Simulation summary

We ran hybrid DFT (HSE06) on CaMg2Pd3 in P4/mmm (on the lattice of CaMg2Ag3) and found that its lowest optical phonon at the zone centre (negative if imaginary) is 51.67 cm⁻¹.
When orthorhombic Mo3V2Zr in Cmmm, No. 65 (on the lattice of TiV2Mo3) is calculated with optB86b-vdW, the density of states within about 0.2 eV of the Fermi level is 0.915 states/eV per atom.